Q: What does HSE06 give for Pb5CdSe6(0 1 0) surface (C2/m, No. 12) (6.4 Å thick film)?
A: The electron affinity is 4.28 eV.